* tetragonal ordered ScAuSn0.5Ge0.5 (P-4m2): LDA (VWN) (remark: doubtful: it includes the strain energy of another functional's geometry) E_mix (ref. ScAuSn and ScAuGe, both F-43m) 13.42 meV/atom